Simulation summary

crystal & symmetry & case & measured & functional & remark & ionization energy [eV] \\
\hline
CdZnS2(100) & P-4m2 & film thickness 13.8 Å & - & LDA & - & 5.97 \\
Nb3TeCl7 & - & sheet & - & PBEsol & doubtful & 5.44 \\
MgPbSe2 & R3m & (11-20) surface, 12.0 Å film & - & r2SCAN+rVV10 & - & 4.95 \\
ScInAlN3(010) & C2/c & film thickness 9.3 Å & - & r2SCAN & - & 4.91 \\
NaIBr3(001) & P-1 & film thickness 16.1 Å & - & PBEsol & - & 6.53 \\
BeHg5Te6(010) & Cm & film thickness 20.2 Å & - & HSE06 & - & 5.29 \\
bismuth fluoride (BiF3) & Cmcm & (001)-oriented surface, film thickness 10.9 Å & - & PBEsol & - & 8.32 \\
GaAl3P3As(11-20) & P3m1 & film thickness 7.8 Å & - & TM & - & 5.73 \\
GaAl2P3(110) & Cmc2_1 & film thickness 7.6 Å & - & HISS+SOC & - & 6.50 \\
Hf3Pt2Se10 & C2/m & two-dimensional structure, 2-layer stack & - & HSEsol & - & 5.82 \\
LiTiSi2O6 clinopyroxene(001) & C2/c & film thickness 7.4 Å & - & PBEsol & doubtful & 5.16 \\
AgBi2S3Cl(010) & P2_1/m & film thickness 4.0 Å & - & PBEsol & - & 5.43 \\
Fr2NbSeBr5(100) & I4mm & film thickness 3.8 Å & - & r2SCAN & - & 6.17 \\
NaPSe3(110) & C2/m & film thickness 12.0 Å & - & PBEsol+D3(BJ) & - & 5.52 \\
Tl2MnSnTe4(100) & I-42m & film thickness 12.6 Å & - & HISS & not the ground state & 5.96 \\
alpha-UO3 & P-3m1 & (10-10) surface, 16.3 Å film & - & r2SCAN+D3(BJ) & - & 7.67 \\
K3Na2I5 & Immm & (010) surface, 13.7 Å film & - & GAM & - & 5.60 \\
InAlAsSb & Pmn21 & (110) surface, 11.2 Å film & - & optB86b-vdW & - & 5.05 \\
layered perovskite strontium orthotitanate(100) & - & film thickness 3.9 Å & - & HISS & - & 5.57 \\
CdGaNO(110) & Pca2_1 & film thickness 8.9 Å & - & HSE06 & - & 5.89 \\
CaAgSb(010) & Pnma & film thickness 4.6 Å & - & PBEsol & - & 3.98 \\
HBiSe2O6 & Cmc21 & sheet, 2 layers & - & r2SCAN+D3(BJ) & doubtful: the cell may not be fully relaxed & 6.10 \\
LiVF6(100) & C2/m & film thickness 11.3 Å & - & HSE06 & - & 11.38 \\
mercuric sulfide (HgS) & P4_2/mnm & (001)-oriented surface, film thickness 12.5 Å & HgS (phase not stated): ionisation energy 5.9 eV (photoelectric threshold) & r2SCAN-L & - & 5.74 \\
copper aluminium diselenide (CuAlSe2) & P4_2/m & (101)-oriented surface, film thickness 8.3 Å & - & HSE12 & - & 6.78 \\
zinc diphosphide (ZnP2) & Pna2_1 & (100)-oriented surface, film thickness 18.4 Å & - & r2SCAN & - & 5.19 \\
Bi2OSF2 & Pmc21 & (110) surface, 6.9 Å film & - & HISS+SOC & - & 7.44 \\
Rb4SSe & P4/mmm & (101) surface, 13.5 Å film & - & HISS & - & 3.67 \\
nickel diselenide (NiSe2) & P-3m1 & two-dimensional structure, layer count 1 & - & TASK & - & 5.04 \\
Cd3Hg2S4Te(010) & Imm2 & film thickness 8.5 Å & - & vdW-DF2 & - & 5.31 \\
aluminum oxide (Al2O3) & P2_1/c & (010)-oriented surface, film thickness 6.0 Å & - & rVV10 & - & 7.60 \\
ZrPtSSe3 & Pm & two-dimensional structure, layer count 1 & - & MS1 & doubtful & 5.56 \\